r²SCAN+U with 4 eV on Mn gives Mn2Sn3O8 (C2/m) (element: O, face: (0 1 0), u: Mn 4) an O vacancy formation energy E_vac at the surface of 0.00 eV.
r2SCAN predicts that RhSr₂C₂ (P-3m1, #164) has a shear modulus of elasticity of 24 GPa and a Young's modulus (Y) of 64 GPa.